DFT results

PBEsol on HSE06 geometries run on layer of (100)-oriented o-Hf0.5Zr0.5O2 with an amorphous SiO2 underlayer, O vacancy (charge +2; 5.7 Å into the amorphous SiO2 from the interface; nearest its centre are Si at 1.6 Å, O at 1.7 Å and O at 2.1 Å) in a stack (remark: atoms' shifts narrowly missed their lab check; one small model of the interface; the alloy is an ordered stand-in; includes a wider rearrangement of the stack) finished: defect-induced Si 2p XPS binding energy shift in the initial-state approximation for the one atom of the higher-valued of 2 types located 3.6 Å from the center of the defect = 0.65 eV, change in initial-state O 1s binding energy caused by the defect at one atom 3.7 Å from its centre = 0.36 eV, change in initial-state Si 2p binding energy caused by the defect at one atom 3.8 Å from its centre = 0.42 eV
PBEsol on HSE06 geometries run on a-Al2O3 on a-SiO2, interstitial H (charge +1; 1.5 Å into the amorphous SiO2 from the interface; nearest its centre are H at 0.0 Å, O at 1.0 Å and O at 2.0 Å) in a stack (remark: atoms' shifts narrowly missed their lab check; one small model of the interface; includes a wider rearrangement of the stack) finished: change in initial-state Si 2p binding energy caused by the defect at one atom 3.1 Å from its centre = 0.44 eV, change in initial-state Si 2p binding energy caused by the defect at one atom 3.4 Å from its centre = 0.55 eV